formula  space group  case  functional  lattice thermal conductivity along c at 300 K by the Boltzmann equation in HSE06 [W/(m K)]
LiPN2  Pna21  temperature: 300  HSE06  49.58